Computed values

At the rev-vdW-DF2 level, an adlayer of Al(CH3) on Pt(111) (1.29 nm² cell) (remark: the surface itself rearranges; a forced packing, past saturation) shows a work function (10.9 per nm²) of 4.28 eV and a mean Bader charge per adsorbate (10.9 per nm²) of 1.39 e. According to r²SCAN+rVV10, pseudomorphic Mo on clean TaC(100) (1-ML overlayer) has a work function of 3.84 eV, a shortest distance from the first layer to substrate C of 1.97 Å, a Bader charge per atom of the first layer of 0.14 e, a magnitude of the top layer's Hirshfeld spin moment per atom of 0.00 μB and a top layer's d-band centre relative to the Fermi level of 0.00 eV. At the r²SCAN+rVV10 level, an inhibitor layer of (dimethylamino)trimethylsilane (bound by SiMe3(NMe2) → SiC5H14N* + ½ H2) on clean Cu(111) (supercell area 1.48 nm², surface density 0.7 molecules per nm²) (remark: this layer may not form) shows a work function of 3.98 eV. According to rev-vdW-DF2, SiH₃ on CoSi₂(110) with mixed Co/Si termination (in-plane cell area 1.21 nm²) has a work function (4.1 per nm²) of 4.49 eV, a mean Bader charge per adsorbate (4.1 per nm²) of -0.01 e, a work function (4.9 per nm²) of 4.45 eV, a mean Bader charge per adsorbate (4.9 per nm²) of -0.02 e, a work function (5.8 per nm²) of 4.73 eV and a mean Bader charge per adsorbate (5.8 per nm²) of 0.00 e.